Calculated properties

Crystal; Space group; Case; Method; Remark; Result
fcc titanium; -; (111)-plane biaxial strain: +0.8%; MEAM (force field); -; "energy relative to the unstrained structure 1.457 meV atom⁻¹; half-trace of the in-plane stress tensor (compression negative) 1.628 GPa"
cristobalite-type BPO4; I-4; +1% biaxial strain in the (100) plane; MACE-MPA-0+D3(BJ) (machine-learned potential); -; "energy relative to the unstrained structure 1.276 meV atom⁻¹; half-trace of the in-plane stress tensor (compression negative) 1.891 GPa"
ordered Si₀.₅Sn₀.₅; P6̄m2; (0001)-plane biaxial strain: -1.6%; PET-OMat-S+D3(BJ) (machine-learned potential); -; "energy relative to the unstrained structure 6.306 meV atom⁻¹; half-trace of the in-plane stress tensor (compression negative) -2.386 GPa"
ordered Sc₀.₅Al₀.₅N; P4̄m2; (100)-plane biaxial strain: +1.5%; PET-OMat-S (machine-learned potential); -; "energy relative to the unstrained structure 5.614 meV atom⁻¹; half-trace of the in-plane stress tensor (compression negative) 4.692 GPa"
lithium calcium germanate (Li₂CaGeO₄); I4̄2m; biaxially strained by +4.5% in the (001) plane, cell otherwise fixed; PBE; -; "energy relative to the unstrained structure 29.55 meV atom⁻¹; half-trace of the in-plane stress tensor (compression negative) 8.189 GPa"
cubic zinc telluride; -; biaxially strained by +3% in the (001) plane, cell otherwise fixed; Stillinger-Weber (force field); -; "energy relative to the unstrained structure 18.19 meV atom⁻¹; half-trace of the in-plane stress tensor (compression negative) 3.349 GPa"
Mg3Sb2; P-3m1; -1% uniaxial strain along [11-20]; PBEsol; -; "energy relative to the unstrained structure 0.429 meV atom⁻¹; uniaxial stress σ (positive in tension) -0.531 GPa"
AlGa₂N₃; I4̄m2; (001)-plane biaxial strain: +0.5%; PET-MAD-S 1.6 (machine-learned potential); -; "energy relative to the unstrained structure 0.473 meV atom⁻¹; half-trace of the in-plane stress tensor (compression negative) 1.363 GPa"
zinc-blende Sn₀.₅Ge₀.₅; -; (001)-plane biaxial strain: +1.5%; PET-OMAD-S (machine-learned potential); -; "energy relative to the unstrained structure 2.659 meV atom⁻¹; half-trace of the in-plane stress tensor (compression negative) 0.980 GPa"
3R-calcium disilicide; R3̄m; +2.4% [112̄0] uniaxial strain; PET-OMat-S (machine-learned potential); -; "energy relative to the unstrained structure 4.441 meV atom⁻¹; uniaxial stress σ (positive in tension) 2.497 GPa"
β-Sn; I41/amd; +2% biaxial strain in the (001) plane; GFN1-xTB (tight binding); -; "energy relative to the unstrained structure 13.75 meV atom⁻¹; half-trace of the in-plane stress tensor (compression negative) 4.790 GPa"
Ga₃NP₂; I4̄m2; (001)-plane biaxial strain: +0.75%; PET-OMat-S (machine-learned potential); -; "energy relative to the unstrained structure 1.003 meV atom⁻¹; half-trace of the in-plane stress tensor (compression negative) 1.212 GPa"
boron nitride (BN); P6̄m2; (0001)-plane biaxial strain: -4.5%; LDA; -; "energy relative to the unstrained structure 141.5 meV atom⁻¹; half-trace of the in-plane stress tensor (compression negative) -66.72 GPa"
hexagonal close-packed lithium; -; +3% [0001] uniaxial strain; r2SCAN; doubtful: the k-mesh, or the interpolation on it, may be too coarse; "energy relative to the unstrained structure 1.625 meV atom⁻¹; uniaxial stress σ (positive in tension) 0.969 GPa"
ordered Sc₀.₅Ga₀.₅N; R3̄m; (0001)-plane biaxial strain: -0.5%; PBE; -; "energy relative to the unstrained structure 0.823 meV atom⁻¹; half-trace of the in-plane stress tensor (compression negative) -2.482 GPa"
AlBNP; R3m; +4.5% shear strain between [1-100] and [0001]; PET-MAD-S 1.6+D3(BJ) (machine-learned potential); -; "energy relative to the unstrained structure 5.926 meV atom⁻¹; shear stress σ_s 3.679 GPa"
β-cristobalite silica; I4̄2d; (001)-plane biaxial strain: +3%; PET-OMAD-S (machine-learned potential); -; "energy relative to the unstrained structure 3.316 meV atom⁻¹; half-trace of the in-plane stress tensor (compression negative) 1.131 GPa"
2H-silicon carbide; -; (112̄0)-plane biaxial strain: +0.8%; GFN1-xTB (tight binding); -; "energy relative to the unstrained structure 2.051 meV atom⁻¹; half-trace of the in-plane stress tensor (compression negative) 3.613 GPa"
zinc-blende CdS; F-43m; -3.6% biaxial strain in the (001) plane, other dimensions held; PET-MAD-S 1.6 (machine-learned potential); -; "energy relative to the unstrained structure 27.14 meV atom⁻¹; half-trace of the in-plane stress tensor (compression negative) -5.137 GPa"
zinc-blende ZnS; F-43m; -2.4% uniaxial strain along [111], other dimensions held; PET-OMAD-S (machine-learned potential); -; "energy relative to the unstrained structure 4.879 meV atom⁻¹; uniaxial stress σ (positive in tension) -3.431 GPa"
Ta; Im-3m; +0.75% biaxial strain in the (001) plane; EAM (force field); -; "energy relative to the unstrained structure 1.440 meV atom⁻¹; half-trace of the in-plane stress tensor (compression negative) 1.710 GPa"
zinc-blende indium phosphide; F4̄3m; -2.4% [111] uniaxial strain; SevenNet-l3i5+D3(BJ) (machine-learned potential); -; "energy relative to the unstrained structure 4.553 meV atom⁻¹; uniaxial stress σ (positive in tension) -2.285 GPa"
AuIn₂; Fm3̄m; (111)-plane biaxial strain: +2%; r2SCAN; doubtful; energy relative to the unstrained structure 5.118 meV atom⁻¹
GeSSe; P3m1; -1% [0001] uniaxial strain; LDA; -; "energy relative to the unstrained structure 0.218 meV atom⁻¹; uniaxial stress σ (positive in tension) -0.368 GPa"